{"formula": "Zr3P", "sg": "No. 86", "case": "(1 2 0) surface", "xc": "DFT-r2SCAN", "surface energy [J/m²]": 1.9}
{"formula": "BeSnSb2", "sg": "I-42d", "xc": "perturbation theory (r²SCAN)", "electronic permittivity, as AMSET was given it": 14.0}
{"formula": "GdO(NO3)", "sg": "P-421m", "xc": "DFT-HSE06", "computed band gap [eV]": 5.2}
{"formula": "CALYO (CaYAlO4)", "sg": "No. 107", "xc": "DFT-r2SCAN", "bulk modulus [GPa]": 180}
{"formula": "Pd4Lu3", "sg": "No. 148", "xc": "linear response in r²SCAN", "electron-phonon coupling λ in r2SCAN": 0.24}
{"formula": "sulvanite-type copper tantalum sulfide", "xc": "DFT-HSE06", "volume [Å³ per atom]": 22}
{"formula": "Nb2TaB6", "sg": "No. 191", "xc": "r²SCAN+rVV10", "shear modulus [GPa]": 217, "Young's modulus [GPa]": 526}
{"formula": "In3NiCa", "sg": "No. 62", "case": "(1 0 1) surface, no spin", "xc": "DFT-r2SCAN", "work function [eV]": 3.7}